First-principles data

According to DFT (PBE), InN (P6₃/mmc, No. 194) has a polycrystalline shear modulus in the Voigt-Reuss-Hill approximation of 33.11 GPa, a Hill-averaged Young's modulus of 92.41 GPa, an energy relative to wurtzite of 376.1 meV atom⁻¹ and a Poisson's ratio ν_H in the Hill approximation of 0.396.